Calculated properties

Q: What does DFT-r2SCAN give for the coincidence interface of Rh(111) with Al-terminated α-Al2O3(0001) (matched at 3:1 surface cells, rotated by 30°, Al2O3 strained by -2.2% and -2.2%) (remark: an idealized interface)?
A: The r_min(Rh–Al) across the interface is 2.54 Å and the r_min(Rh–O) across the interface is 2.46 Å.